formula; case; functional; remark; Bader charge on Rh in the ground state [e]; Bader atomic charge q(Rh) in the core-hole final state, hole charge counted [e]
bare Rh(111) surface; "surface Rh atom (bonded to 9 Rh, and to W of the adsorbate; level with the adsorbate-free surface's top heavy atom) beside reacted WCl6 (split into Cl5W (on Rh) and Cl (on Rh)), 1.01 nm⁻² coverage"; r²SCAN on r²SCAN+rVV10 geometries; other products may be lower; -0.11; -0.21